Calculated properties

| compound | space group | method | theoretical density [g/cc] | atomization energy per atom [eV atom⁻¹] |
|---|---|---|---|---|
| ordered RbI0.6Br0.2Cl0.2 | R3m | r2SCAN+rVV10 | 3.49 | 2.99 |